Computed values

## Ti₆In₂Si (#189)
r2SCAN meta-GGA results
average Bader volume of Ti: 13.8 Å^3
average Bader volume of In: 28.4 Å^3
average Bader volume of Si: 23.1 Å^3

## VB3 (C2/m)
r2SCAN meta-GGA results
average Bader volume of V: 7.8 Å^3
average Bader volume of B: 7.7 Å^3

## Sc3NiSi2 (Pnma)
r2SCAN meta-GGA results
average Bader volume of Sc: 11.9 Å^3
average Bader volume of Ni: 18.4 Å^3
average Bader volume of Si: 27.1 Å^3

## ScMg₂ZrCu₂Au₂ (#115)
r2SCAN meta-GGA results
average Bader volume of Sc: 11.2 Å^3
average Bader volume of Mg: 5.8 Å^3
average Bader volume of Zr: 14.4 Å^3
average Bader volume of Cu: 20.6 Å^3
average Bader volume of Au: 30.2 Å^3

## AgIn₂ (#141)
r2SCAN meta-GGA results
average Bader volume of Ag: 20.2 Å^3
average Bader volume of In: 23.7 Å^3

## Sc2In4O9 (P-3c1)
r2SCAN meta-GGA results
average Bader volume of Sc: 8.6 Å^3
average Bader volume of In: 11.9 Å^3
average Bader volume of O: 13.5 Å^3

## Sr2Ag7Al12 (P-6)
r2SCAN meta-GGA results
average Bader volume of Sr: 19.0 Å^3
average Bader volume of Ag: 28.4 Å^3
average Bader volume of Al: 13.5 Å^3

## BaB2TeO6 (R-3)
r2SCAN meta-GGA results
average Bader volume of Ba: 24.8 Å^3
average Bader volume of B: 1.8 Å^3
average Bader volume of Te: 13.8 Å^3
average Bader volume of O: 16.1 Å^3